Computed values

With HSE06, we obtain for monoclinic Al31Bi16CuSb16 in C2, no. 5 a theoretical band gap of 0.00 eV.
With r²SCAN, we obtain for monoclinic Fe3Sb8Zn in P2/m, no. 10 a total magnetic moment per atom of 0.06 μB/atom.
Calculations on Na2Cd(SO4)2 in C2/c with HSE06 yield a theoretical Eg (direct) of 6.36 eV.
With r²SCAN, we obtain for the (10-11) surface of Zr2NiAl3 in R-3m a surface energy γ of 1.88 J/m^2.
Calculations on the (103) surface of La4Zn2O in I4/mmm with r2SCAN+rVV10 yield a work function Φ of 2.56 eV.
Calculations on sulvanite-type Cu3Se4Ta with r2SCAN+rVV10 yield a density of 6.45 g/cc and a cohesive energy (E_coh) of 4.51 eV/atom.
Calculations on Mg3Hg2Se5 in I-4m2 with HSE06 yield a theoretical band gap of 1.41 eV.
Calculations on Ga4SnAs2Te in I-42m with the study of doping limits (r2SCAN+rVV10, against HSE06's band edges) yield an n-type doping limit (E_CBM − EF) of 0.16 eV and an E_pin(p-type) − E_VBM of 0.18 eV.